rock-salt AgBr (Fm-3m), 2 GPa; PBEsol; GH 11.29 GPa; isotropic Young's modulus in the Voigt–Reuss–Hill (VRH) scheme 31.96 GPa; single-crystal elastic constant C11 97.78 GPa; single-crystal elastic constant C12 45.31 GPa; single-crystal elastic constant C44 5.90 GPa; vs experiment: AgBr (Fm-3m) at ambient pressure: shear modulus = 8.8 GPa, Young's modulus = 24.7 GPa; AgBr (cubic, Fm-3m) at ambient pressure: C11 = 56.3 GPa (single crystal, 298 K), C44 = 7.25 GPa (single crystal, 298 K); AgBr (rock-salt, Fm-3m) at ambient pressure: C12 = 33 GPa (single crystal, 300 K)
GaBP2 (P-4m2), -1% biaxial strain in the (001) plane; rSCAN; strain energy 2.387 meV per atom; mean biaxial stress (tension positive) -2.401 GPa
rutile SnO2 (P42/mnm), (001)-plane biaxial strain: +0.75%; PBEsol; softest optical mode frequency at q = 0 (negative if unstable) 103.1 cm^-1; average κL at 300 K 36.68 W m⁻¹ K⁻¹; κL perpendicular to c at 300 K 29.95 W m⁻¹ K⁻¹; c-axis lattice thermal conductivity at 300 K 50.15 W m⁻¹ K⁻¹; average lattice thermal conductivity of the isotopically pure crystal at 300 K 38.69 W m⁻¹ K⁻¹; vs experiment: unstrained SnO2 (P42/mnm): thermal conductivity = 30.3 W/(m K) (ceramic, 311 K, 98% SnO2, bulk density 6.62 g/cm3); unstrained SnO2 (rutile, P42/mnm): thermal conductivity = 55 W/(m K) (in the basal plane); unstrained SnO2 (tetragonal, P42/mnm): thermal conductivity = 51.4 W/(m K) (single crystal, along c, 298 K, laser flash)
AlAs, 4 GPa; HSE06@PBE; calculated band gap 2.02 eV; vs experiment: AlAs (zincblende, F-43m) at ambient pressure: band gap = 2.15 eV (298 K)